Computed values

α-cristobalite SiO2 (101) with silanol number αOH = 4.9 nm⁻² (single silanols), surface O atom (bonded to H, and to O of the adsorbate; accepting an H bond from O, donating an H bond to O; 0.1 Å above the adsorbate-free surface's top heavy atom) beside reacted atomic O (turned into HO2 (with OH from the slab, on Si)), coverage 0.61 × 10¹⁴ cm⁻² | HSE06 ΔSCF on r²SCAN+rVV10 geometries (remark: its lab check passed, but had no case like this; other products may be lower; less sure, as electrons probably drifted into a level that the hole pulls down) | EB(O 1s) (adsorbate-free surface E_vac = 0, calibrated to one experimental line): 539.77 eV | binding energy offset of the oxygen 1s photoemission peak from the substrate's own peak: 1.82 eV